DFT results

DFT-r2SCAN run on GdY2Mg3HgAl2 (Amm2) finished: electric field gradient V_zz at Hg = -9.17 ×10²¹ V/m², (V_xx − V_yy)/V_zz at the Hg site = 0.03, absolute value of the nuclear quadrupole coupling constant of mercury = 85.8 MHz, highest-frequency Hg NQR line = 42.9 MHz
DFT-r2SCAN run on YPtZn2Al (Imm2) finished: electric field gradient V_zz at Pt = 15.7 ×10²¹ V/m², (V_xx − V_yy)/V_zz at the Pt site = 0.79
DFT-r2SCAN run on Hf3Ru2Au (P4/mmm) finished: electric field gradient V_zz at Ru = 0.46 ×10²¹ V/m², absolute value of the nuclear quadrupole coupling constant of ruthenium = 5.14 MHz, highest-frequency Ru NQR line = 1.54 MHz, electric field gradient V_zz at Au = 1.44 ×10²¹ V/m², (V_xx − V_yy)/V_zz at the Au site = 0.00
DFT-r2SCAN run on FePdPtZn (I-4m2) finished: electric field gradient V_zz at Pt = 6.72 ×10²¹ V/m², (V_xx − V_yy)/V_zz at the Pt site = 0.00
r²SCAN+rVV10 run on Cs3HgCl5 (I4/mcm) finished: electric field gradient V_zz at Hg = -3.84 ×10²¹ V/m², (V_xx − V_yy)/V_zz at the Hg site = 0.00, absolute value of the nuclear quadrupole coupling constant of mercury = 35.9 MHz, highest-frequency Hg NQR line = 18.0 MHz
DFT-r2SCAN run on MgIrSn3 (C2/m) finished: electric field gradient V_zz at Ir = 7.09 ×10²¹ V/m², (V_xx − V_yy)/V_zz at the Ir site = 0.54
DFT-r2SCAN run on Sr2RuIrO6 (R-3) finished: electric field gradient V_zz at Ru = -0.50 ×10²¹ V/m²
DFT-r2SCAN run on Mg3AgAu (C2/m) finished: electric field gradient V_zz at Au = 2.13 ×10²¹ V/m², (V_xx − V_yy)/V_zz at the Au site = 0.41, absolute value of the nuclear quadrupole coupling constant of gold = 28.2 MHz, highest-frequency Au NQR line = 14.5 MHz
DFT-r2SCAN run on Pd9PtAu2 (P4/mmm) finished: electric field gradient V_zz at Pt = 1.13 ×10²¹ V/m², (V_xx − V_yy)/V_zz at the Pt site = 0.00, electric field gradient V_zz at Au = 1.16 ×10²¹ V/m², (V_xx − V_yy)/V_zz at the Au site = 0.00, absolute value of the nuclear quadrupole coupling constant of gold = 15.4 MHz, highest-frequency Au NQR line = 7.68 MHz
DFT-r2SCAN run on Ba8IrPdPt2 (Cmmm) finished: electric field gradient V_zz at Ir = -4.18 ×10²¹ V/m², (V_xx − V_yy)/V_zz at the Ir site = 0.74, absolute value of the nuclear quadrupole coupling constant of iridium = 82.4 MHz, highest-frequency Ir NQR line = 44.9 MHz
DFT-r2SCAN run on La4SnSi (P21/m) finished: electric field gradient V_zz at Sn = 5.01 ×10²¹ V/m², (V_xx − V_yy)/V_zz at the Sn site = 0.78, electric field gradient V_zz at Si = 1.95 ×10²¹ V/m², (V_xx − V_yy)/V_zz at the Si site = 0.76
DFT-r2SCAN run on Mg8IrAu2 (C2/m) finished: electric field gradient V_zz at Ir = -7.41 ×10²¹ V/m², (V_xx − V_yy)/V_zz at the Ir site = 0.33, absolute value of the nuclear quadrupole coupling constant of iridium = 146 MHz, highest-frequency Ir NQR line = 74.4 MHz, electric field gradient V_zz at Au = 12.7 ×10²¹ V/m², (V_xx − V_yy)/V_zz at the Au site = 0.55